| Crystal | Symmetry | System | Theory | Remark | Result |
|---|---|---|---|---|---|
| isolated Ti⁰–Ta⁰ atom pair | - | lowest electronic state found, relative to the separated-atom limit | scalar-relativistic MP2 | not checked against measurements; lacks spin-orbit coupling, which matters here | two-body interaction energy at 1.1 Å separation 74.33 eV; two-body interaction energy at 1.2 Å separation 43.18 eV |
| a-MoO₃ with 4.1 OH/nm² (Mo native oxide model) | - | MoO2Cl2 adsorbed on a full inhibitor layer of butylphosphonic acid (bound by BuPO3H2 + OH* → PC4H10O3* + H2O; 3.4 per nm²), 1.46 nm² supercell | HSE06-D3(BJ)//r²SCAN+rVV10 | not checked against measurements; one patch of a glass that a learned potential made | molecular adsorption energy (negative if bound) -0.71 eV |
| hydroxylated (0001) surface of hexagonal La₂O₃ with 10.0 OH groups per nm² | - | inhibitor layer of aniline (bound by aniline + OH* → C6H6N* + H2O), 1.20 nm² supercell | HSE06-D3(BJ)//r²SCAN+rVV10 | r2SCAN+rVV10 missed its lab check on layers' densities and losses; sensitive to the site; the slab has a lower form | coverage-dependent reaction energy per added molecule (0 to 0.8 molecules per nm²) -0.07 eV; coverage-dependent reaction energy per added molecule (0.8 to 1.7 molecules per nm²) 0.12 eV; coverage-dependent reaction energy per added molecule (1.7 to 2.5 molecules per nm²) 0.03 eV |
| Ta | Im-3m | free-standing 1.82 nm thick (100) film, 11 atomic layers, 300 K, current along [011] | PBEsol on rescaled r²SCAN geometries | not checked against measurements | ballistic conductance per width G/W at -0.2 eV relative to the Fermi level 32.1 G₀/nm; ballistic conductance per width G/W at -0.1 eV relative to the Fermi level 31.9 G₀/nm; ballistic conductance per width G/W at +0.1 eV relative to the Fermi level 23.4 G₀/nm; ballistic conductance per width G/W at +0.2 eV relative to the Fermi level 22.1 G₀/nm |
| solid-phase ZrBr₄ | - | molecular crystal, space group Pa-3, 8 formula units per primitive cell, hypothetical packing copied from the Ti analogue | PBE0-D4//rev-vdW-DF2 | the same calculation in rev-vdW-DF2 missed its lab check on differences between like compounds; the real compound may be bridged, and far less volatile | ΔE_sub (static, no vibrations) 71.4 kJ mol⁻¹; sublimation enthalpy ΔH_sub at 298 K 66.5 kJ mol⁻¹; D4 London dispersion contribution to the sublimation energy (no vibrations) 79.8 kJ mol⁻¹ |
| amorphous InGaZnO4 (cooled at 270 K/ps) | - | O atom (neighbours Zn at 1.93 Å (which has 4 O), Zn at 2.09 Å (4 O), In at 2.18 Å (4 O), In at 2.23 Å (6 O); 3.15 Å from the defect) at an O vacancy (charge 0; the missing O was bonded to 2 In and 1 Ga; nearest metals In at 1.7 Å, In at 1.8 Å, Ga at 2.4 Å, Ga at 3.5 Å and In at 3.7 Å) | r²SCAN ΔSCF | not checked against measurements; a learned potential made the glass; includes a lasting rearrangement of the glass | ΔBE(O 1s) relative to the O mean in the defect-free film -0.14 eV |
| single Bi atom on freestanding pristine monolayer 1H-MoSe₂ | - | at the transition state for crossing the sheet | r²SCAN+rVV10 | - | d⊥ from the sheet mid-plane 1.39 Å; Bi Bader charge 0.61 e; Bi magnetic moment (Hirshfeld) 0.14 Bohr magnetons; total magnetic moment 1 Bohr magnetons; shortest Bi-Se distance 2.57 Å; shortest Bi-Mo distance 2.73 Å |
| the gas-phase dissociative ionization e⁻ + InI2 → InI + I⁺ + 2 e⁻ | - | - | ωB97M-V//ωB97X-D3(BJ) | not checked against measurements | reaction threshold energy from thermochemistry at 0 K 11.25 eV |